Simulation summary

We ran r2SCAN molecular dynamics on the recoil ejection of GeF from the surface of (100) germanium substrate, originally bare with buckled dimers in a p(2×2) pattern, that has taken up 1.6 × 10¹⁴ HF/cm² (COM kick to GeF along the outward normal, E_recoil = 6.676 eV, 3 Ge-Ge bonds to slab, group's Ge at depth 1.68 Å from topmost atom, A_cell = 1.28 nm², T = 0 K, one run) and found that its magnetic moment within the GeF's atomic spheres (at 14.8 fs) is 0.00 μB, its magnetic moment within the GeF's atomic spheres (at 29.8 fs) is 0.00 μB, its magnetic moment within the GeF's atomic spheres (at 47.8 fs) is 0.00 μB, its magnetic moment within the GeF's atomic spheres (at 67.3 fs) is 0.02 μB, its magnetic moment within the GeF's atomic spheres (at 89.8 fs) is 0.01 μB and its magnetic moment within the GeF's atomic spheres (at 115.3 fs) is 0.01 μB.